DFT results

| crystal | space group | case | theory | remark | energy of formation [eV] |
|---|---|---|---|---|---|
| La2Ir4Sn3Ge | P-4m2 | neutral Sn vacancy (4-fold site), 30-atom cell, from the pure elements | vdW-DF-cx | doubtful: it includes the strain energy of another functional's geometry | 0.4 |